{"formula": "WV2Si6", "sg": "C222, No. 21", "xc": "DFT-LDA", "density of states N(E) averaged over approximately EF ± 0.2 eV [states/eV per atom]": 0.457}
{"formula": "Sc2InC", "sg": "R3m, No. 160", "xc": "mBEEF", "density of states N(E) averaged over approximately EF ± 0.2 eV [states/eV per atom]": 0.412, "avg. Fermi velocity vF [10⁵ m/s]": 3.827}